Calculated properties

1. O6 Ra4 Ti1 (C2/m): HSE06 hybrid DFT calculated band gap 3.33 eV
2. S1 Sb2 Sr4 (I4̄2d): HSE06 hybrid DFT calculated band gap 1.65 eV